Calculated properties

Compound & Space group & System & Theory & Result \\
\hline
tetradymite Bi$_{2}$Te$_{2}$S & - & under uniaxial strain of -3% in the [11$\bar{2}$0] direction, other dimensions fixed & r2SCAN+rVV10 & mean nearest-neighbour distance 2.990 Å; minimum first-shell coordination distance d$_{min}$ of Te 3.011 Å; distance from Te to its farthest first-shell neighbor 3.025 Å \\
Sr$_{2}$CaO$_{3}$ & P$\bar{3}$m1 & +1% biaxial strain parallel to (0001) & PBEsol & theoretical electronic band gap 3.18 eV \\